DFT results

- ordered AlP0.5As0.5 in R3m: DFT-PBEsol cell volume per atom 21.7 Å³/atom